Calculated properties

* atokite (SnPd₃): DFT-r2SCAN orientation-averaged linear CTE (1000 K) 14.8 ppm/°C
* ScY₃O₆ (space group Ia-3): DFT-r2SCAN orientation-averaged linear CTE (1000 K) 9.0 ppm/°C, orientation-averaged linear CTE (1300 K) 9.0 ppm/°C
* wurtzite magnesium selenide: r2SCAN+rVV10 orientation-averaged linear CTE (100 K) 0.6 ppm/°C, orientation-averaged linear CTE (200 K) 4.2 ppm/°C, orientation-averaged linear CTE (300 K) 5.3 ppm/°C, orientation-averaged linear CTE (400 K) 5.8 ppm/°C, orientation-averaged linear CTE (500 K) 6.1 ppm/°C, orientation-averaged linear CTE (700 K) 6.3 ppm/°C
* IrBa₄O₆ (space group R-3c): DFT-r2SCAN orientation-averaged linear CTE (1000 K) 13.0 ppm/°C
* La4CuO7 (space group C2/m): DFT-r2SCAN orientation-averaged linear CTE (1000 K) 13.2 ppm/°C
* alpha-WB (space group I41/amd): DFT-r2SCAN orientation-averaged linear CTE (1000 K) 6.9 ppm/°C, orientation-averaged linear CTE (1300 K) 7.0 ppm/°C
* MnRhAs (space group P-62m): DFT-r2SCAN orientation-averaged linear CTE (100 K) 9.6 ppm/°C, orientation-averaged linear CTE (200 K) 12.8 ppm/°C, orientation-averaged linear CTE (300 K) 13.6 ppm/°C, orientation-averaged linear CTE (400 K) 13.9 ppm/°C, orientation-averaged linear CTE (500 K) 14.1 ppm/°C, orientation-averaged linear CTE (700 K) 14.3 ppm/°C
* tungsten digermanide (WGe₂) (space group Pnma): DFT-r2SCAN orientation-averaged linear CTE (100 K) 4.4 ppm/°C, orientation-averaged linear CTE (200 K) 6.7 ppm/°C, orientation-averaged linear CTE (300 K) 7.3 ppm/°C, orientation-averaged linear CTE (400 K) 7.5 ppm/°C, orientation-averaged linear CTE (500 K) 7.7 ppm/°C, orientation-averaged linear CTE (700 K) 7.8 ppm/°C